PBEsol at r²SCAN's lattice predicts that Si on Ga's site next to a vacancy of Ga in wurtzite GaN in P63mc (charge 0, C1 symmetry) (remark: the ground state's spin is unsure) has a length of the shortest Si–N bond at the defect center of 1.703 angstrom.